DFT results

aqueous [Si(H2SiO4)(OH)3]⁻ ion, tetrahedral, singlet, ligand bound by 1 O, protonated at O ×2; ligand, in any protonation state: silicate by B3LYP-D4/C-PCM with no outer waters -> Si–O bond distance to the ligand 1.632 angstrom, d_min(Si–OH) 1.635 angstrom, length of the longest silicon–hydroxide bond 1.641 angstrom
neutral complex [Si(H3SiO4)2(OH)2] in water, tetrahedral, singlet, ligand bound by 2 O, protonated at O ×6; ligand, in any protonation state: silicate by B3LYP-D4/C-PCM with no outer waters -> Si–O bond distance to the ligand 1.627 angstrom, Si–OOH distance 1.629 angstrom